Calculated properties

compound  symmetry  case  method  remark  top zone-centre optical mode [cm^-1]
tetragonal Mo2P  I4/mcm  -  SG4  without LO-TO splitting  405
hcp Cu  -  under biaxial strain of +1.5% in the (0001) plane  DFT-r2SCAN  without LO-TO splitting  252
orthorhombic Fe2NiPd3Pt2  Pmm2  -  MACE-MPA-0 (machine-learned potential)  without LO-TO splitting  240
Mn2Fe5Co  P3m1  -  SevenNet-l3i5 (machine-learned potential)  without LO-TO splitting  364
tetragonal Ge3Ir6SiW2  I4mm  -  MACE-MPA-0 (machine-learned potential)  without LO-TO splitting  282
Sb3Ga4P6As  R3m  -  MACE-MPA-0 (machine-learned potential)  without LO-TO splitting  347
CdInSbS  R3m  -  BLYP  without LO-TO splitting  239
tetragonal BaHMgP  P4/nmm  -  DFT-PBEsol  without LO-TO splitting  837
tetragonal Fe4GeHf5  P4/mmm  -  MACE-MPA-0 (machine-learned potential)  without LO-TO splitting  233
orthorhombic AgNaO2  Pmmm  -  MACE-MPA-0 (machine-learned potential)  without LO-TO splitting  517
cubic Mo2Zr  Fd-3m  cell parameters taken from ZrCo2  DFT-PBEsol  without LO-TO splitting  558
monoclinic Ag2CuRbSe2  C2/m  -  PET-OMat-S (machine-learned potential)  without LO-TO splitting  299